Calculated properties

transition-state theory on ωB97M-V//r2SCAN+rVV10 gives the reaction N-H* + HfCl4 → N-HfCl3* + HCl at a full inhibitor layer of octylphosphonic acid (bound by OctPO3H2 + NH2* → PC8H18O3* + NH3; 4.3 per nm²), less one molecule per cell, on amorphous Si$_3$N$_4$ with 4.3 NH$_2$ and 4.3 NH per 100 Å² of surface (1.16 nm² surface unit cell, gas-phase pressure of 10 Pa) (remark: not checked against measurements; its edge-sharing tetrahedra may be unusually reactive; one patch of a glass that a learned potential made; the reference layer relaxed to a lower form; the slab has a lower form; with estimated vibrations) a base-10 logarithm of the per-site net rate in s⁻¹ at 150 °C, assuming no competing reactions of -12.1, a base-10 logarithm of the per-site net rate in s⁻¹ at 250 °C, assuming no competing reactions of -10.1 and a base-10 logarithm of the per-site net rate in s⁻¹ at 350 °C, assuming no competing reactions of -8.8.